r2SCAN meta-GGA run on Sr4N2HBr in R-3m, no. 166 finished: formation energy from the elements = -1.17 eV/atom
MACE-MPA-0 (machine-learned potential) run on Na2LaYSe4 in P2/m, no. 10 finished: formation energy from the elements = -1.74 eV/atom